Computed values

Crystal	System	Functional	Remark	net GPC (Mo, 400 °C) [atoms/nm²]
thermal ALD of Mo on Mo(110) from Mo(CH2CHCH2)Cp(CO)2, then O3	doses: 10 Pa for 2 s then 100 Pa for 10 s, with 5 s purges	a mean-field microkinetic model on rev-vdW-DF2 (worse than guessing on published processes)	this model missed its lab check; the precursor already loosens a ligand as it lands; the model has no sink for the precursor's carbon, so any that stays limits growth; saturation is unsure, as dense layers rebuild the surface; self-limited growth	1.4